V2Hf2C3 (C2/m) / MACE-MPA-0 (machine-learned potential) / GH 131.3 GPa / E_VRH 325.2 GPa / Poisson's ratio (Voigt–Reuss–Hill average) 0.239 / isotropic aggregate VP 6.302 km/s / S-wave velocity of the polycrystalline material 3.692 km/s / Debye temperature (elastic) 529.6 K